Calculated properties

HSE06 hybrid DFT run on zincblende SiC, O interstitial finished: distance from the O atom to its nearest neighbour, C (charge 0) = 1.40 Å